Calculated properties

crystal	case	functional	remark	result
the reaction CH3C* → CH2C* + H* on Si-terminated HfSi(210) (axes b < c < a)	-	RPBE//rev-vdW-DF2	not checked against measurements	reaction energy for separately adsorbed reactants and products 0.30 eV
methylated amorphous SiO2 (a model of SiOCH), with 2.8 Si-CH3 and 1.4 OH per nm²	reaction [C4H12NSi]* + Ru(chd)(CO)3 → [C4H12NSi]Ru(chd)(CO)2* + CO (Ru(chd)(CO)3 = tricarbonyl(1,3-cyclohexadiene)ruthenium) at a full inhibitor layer of bis(dimethylamino)dimethylsilane (bound by SiMe2(NMe2)2 + H* → SiC4H12N* + C2H7N; 0.7 per nm²), 1.45 nm² cell	HSE06-D3(BJ)//r²SCAN+rVV10	not checked against measurements; one patch of a glass that a learned potential made; the slab may have a lower form	reaction energy to the adsorbed products, relative to the separated reactants 0.61 eV; net reaction energy with reactants and products at infinite separation 0.75 eV
H loss from SiH₂OH* to give SiHOH* and H* on the Si-terminated (101̄1) facet of hexagonal-phase MoSi₂	-	optB88-vdW//rev-vdW-DF2	not checked against measurements; the surface itself rearranges	reaction energy for separately adsorbed reactants and products -0.37 eV
5-fold site of α-AlF₃(011̄2)	ligand transfer F* + GaCl3 → Cl* + GaFCl2, which hands Cl to a top Al atom (originally bonded to 5 F), 1.92 nm² supercell	ωB97M-V//r²SCAN+rVV10	not checked against measurements; the ligand ends on another atom	reaction energy ΔE = E(separated products) − E(separated reactants) 0.68 eV
the reaction CH3C(CH)(CH3)NH2* → CH3C(CH)CH3* + NH2* on Cu(111)	-	rev-vdW-DF2	not checked against measurements	reaction energy for separately adsorbed reactants and products 0.18 eV
the reaction CH3C(C)OH* → CH3C(C)O* + H* on Rh(111)	-	RPBE//rev-vdW-DF2	not checked against measurements	reaction energy for separately adsorbed reactants and products 0.22 eV
bare W(110)	reaction Mo(cht)(CO)3 → C10H7MoO3* + H* (by C-H scission; Mo(cht)(CO)3 = tricarbonyl(cycloheptatriene)molybdenum) at a full inhibitor layer of acetic acid (bound by AcOH → C2H3O2* + ½ H2; 7.4 per nm²), less one molecule per cell,, 1.48 nm² cell	r²SCAN+rVV10	not checked against measurements; a product has no bond to the surface, and might desorb	reaction energy to the adsorbed products, relative to the separated reactants 0.01 eV
bare ruthenium(0001)	reaction Hf(MeCp)2Me(OMe) → Hf(MeCp)2(OMe)* + Me* (Hf(MeCp)2Me(OMe) = methoxo(methyl)bis(methylcyclopentadienyl)hafnium) at a full inhibitor layer of trimethoxy(propyl)silane (bound by Si(nPr)(OMe)3 → SiC6H15O3* + ½ H2; 1.9 per nm²), surface cell area 1.57 nm²	optB88-vdW//r²SCAN+rVV10	not checked against measurements; a product has no bond to the surface, and might desorb	reaction energy to the adsorbed products, relative to the separated reactants 0.28 eV
ligand dissociation on Al/Rh-terminated RhAl(110) (*Al(CH₃CH(CH₂)CH₃)(Cp) → *Al(Cp) + *CH₃CH(CH₂)CH₃)	-	RPBE//rev-vdW-DF2	this method puts whole depositions too far uphill	reaction energy for separately adsorbed reactants and products -0.33 eV
clean C54-TiSi₂(001)	reaction C3H9Si* + H2 → C3H10Si + H* at a full inhibitor layer of (dimethylamino)trimethylsilane (bound by SiMe3(NMe2) → SiC3H9* + C2H6N*; 1.3 per nm²), surface cell area 1.57 nm²	rev-vdW-DF2//r²SCAN+rVV10	r2SCAN+rVV10 missed its lab check on layers' densities and losses; the slab has a lower form	net reaction energy with reactants and products at infinite separation 0.51 eV
Zn(C₂H₅)* + MoO₂F₂* → Zn(C₂H₅)F* + MoO₂F* on Mo(110)	-	optB88-vdW//rev-vdW-DF2	this method puts whole depositions too far uphill	reaction energy for separately adsorbed reactants and products 0.21 eV
a-Al₂O₃ with a surface OH coverage of 7.2 per nm²	reaction SiMe2(C2H4CF3)(NMe2) → SiMe2(C2H4CF3)* + NMe2* (SiMe2(C2H4CF3)(NMe2) = (dimethylamino)dimethyl(3,3,3-trifluoropropyl)silane), surface cell area 1.11 nm²	r²SCAN+rVV10	not checked against measurements; one patch of a glass that a learned potential made; other bonds change too; the slab has a lower form	reaction energy to the adsorbed products, relative to the separated reactants 0.00 eV
surface reaction SiH₂CH₃_ads → CH₃_ads + SiH₂_ads at the Co/Si-terminated (110) surface of CoSi₂	-	r²SCAN+rVV10//rev-vdW-DF2	not checked against measurements	reaction energy for separately adsorbed reactants and products 0.25 eV
clean Si(001)-(2×1) surface	reaction SiH3Cl(g) → SiH2Cl* + H* (dissociative adsorption) at neighbouring atoms of two dimers in one row (bare Ge and bare Ge), 2.36 nm² supercell	r²SCAN+rVV10	not checked against measurements; a state with two lone dangling bonds may have a lower, spin-polarized form	E_rxn (product vs. separated reactants) -1.55 eV
SiClI* → SiI* + Cl* on the Si-terminated NbSi₂(101̄2) surface	-	rev-vdW-DF2	not checked against measurements; a pose with a barely broken bond is lower	reaction energy for separately adsorbed reactants and products -0.85 eV
reaction Ir(C2H4)2(Cp)* → Ir(C2H4)2* + (Cp)* on Ir(211)	-	rev-vdW-DF2	this method puts whole depositions too far uphill	reaction energy for separately adsorbed reactants and products -2.06 eV
amorphous Si4O5N2	reaction Si-O + H2O → Si-OH + H-O of one molecule with one Si-O bond, at one 1.67 Å bond picked for a low product, with the attacked Si bonded to 3 O and 1 N, and the leaving O to 2 Si at an angle of 91° to the bond	rev-vdW-DF2 on r²SCAN+rVV10 geometries	the same calculation in r2SCAN+rVV10 missed its lab check on reaction energies; a learned potential made the glass	energy change on reaction, starting from the free gas and the gas-free glass (negative when favoured) -0.96 eV
Ti(C₂H₄)F₃* → TiF₃* + C₂H₄* step on the Al-terminated (110) facet of γ-TiAl	-	rev-vdW-DF2	this method puts whole depositions too far uphill	reaction energy for separately adsorbed reactants and products 0.70 eV
Co–CH₃NC(CH₃)NCH₂ bond cleavage in adsorbed Co(CH₃NC(CH₃)NCH₂) on Co(0001), with both fragments staying adsorbed	-	RPBE//rev-vdW-DF2	this method puts whole depositions too far uphill	reaction energy for separately adsorbed reactants and products 0.51 eV
ZrF₄(100) in the β phase	ligand transfer F* + SiCl4 → Cl* + SiFCl3, which hands Cl to a top Zr atom (originally bonded to 6 F), 1.54 nm² supercell	RPBE//r²SCAN+rVV10	not checked against measurements; the product has a lower form	reaction energy ΔE = E(separated products) − E(separated reactants) 0.32 eV; E_des of the gaseous product -0.38 eV
hydrogen-terminated silicon (111) with one Si-H bond per top-layer atom	etch step (*Si)3Si• + SF4(g) → (*Si)3SiF + SF3(g) (the dangling bond taking F from SF4), cell area 1.15 nm²	r²SCAN+rVV10	not checked against measurements; a structure isn't fully relaxed	reaction energy ΔEr (free reactants → free products) -1.74 eV; desorption energy of the gas-phase product 0.24 eV
reaction Ni(dmap)2* → Ni(dmap)* + dmap* on Ni/Si-terminated NiSi(111)	dmap: 1-dimethylamino-2-propoxide	r²SCAN+rVV10//rev-vdW-DF2	this method puts whole depositions too far uphill	reaction energy for separately adsorbed reactants and products -3.31 eV
elementary step CH₃CHCH₂N(CH₃)CH₃* → CH₃CHCH₂* + N(CH₃)₂* on θ-CuAl₂(001) with Al termination	-	RPBE//rev-vdW-DF2	not checked against measurements	reaction energy for separately adsorbed reactants and products -0.40 eV
elementary step acac* + N₂H₄* -> Hacac* + NH₂NH* on the Ni(111) surface	Hacac: acetylacetone (enol), acac: acetylacetonate	RPBE//rev-vdW-DF2	not checked against measurements	reaction energy for separately adsorbed reactants and products -0.08 eV